Simulation summary

SbVS<sub>4</sub> in C2/m, No. 12, free-standing 2D crystal, thickness of 2 layers by HSE03 -> net magnetization 0.33 μB per atom
Mn<sub>6</sub>Rh<sub>5</sub>Pd in Cmmm, No. 65 by r2SCAN -> net magnetization 2.17 μB per atom
Mg<sub>3</sub>Mn<sub>2</sub>SnBr<sub>18</sub> in P-1, No. 2 by HSE06 -> net magnetization 0.25 μB per atom
MnZn2N3 in Cmc21 by PBEsol (remark: not the ground state) -> net magnetization 0.29 μB per atom
EuPtGe(001) surface in P2<sub>1</sub>3, No. 198, slab thickness = 9.7 Å by PBEsol -> net magnetization 2.31 μB per atom
Ru<sub>2</sub>Ir<sub>2</sub>Co<sub>5</sub>Pt in C2/m, No. 12 by vdW-DF-C09 -> net magnetization 0.60 μB per atom
Fe, (0001) slab, roughly 8 Å in thickness, outermost Fe sites occupied by Ag by HSE06 -> net magnetization 1.39 μB per atom
ThCr2Si2-type NdCo2P2 by HSE06 -> net magnetization 0.97 μB per atom
Mg<sub>2</sub>NiO<sub>3</sub>(11-20) surface in P-3m1, No. 164, slab thickness = 4.5 Å by HSE06 (remark: doubtful: the run may have ended in a false, metastable or unconverged electronic or spin state) -> net magnetization 0.22 μB per atom
Fe4Pt3Ni in P4/mmm by PBEsol+SOC -> net magnetization 1.59 μB per atom
CoNi<sub>2</sub>Zn(10-10) surface in R-3m, No. 166, slab thickness = 5.8 Å by LDA -> net magnetization 0.63 μB per atom
zircon-type HoPO<sub>4</sub>(110) surface, slab thickness = 4.9 Å by r2SCAN -> net magnetization 0.67 μB per atom